Simulation summary

HSE run on N on O's site with added H near the interface of amorphous SiO2 on amorphous InGaZnO4, 6.3 Å into the amorphous InGaZnO4 from interface 2 (remark: one site in one model; the glass itself may hold the carrier; the passivant doesn't stay bonded at the defect; includes a wider rearrangement of the stack; an unsure charge correction; this method missed its lab check) finished: thermodynamic charge-state transition energy (+6/+2) measured from the valence band top of amorphous InGaZnO4 = 1.96 eV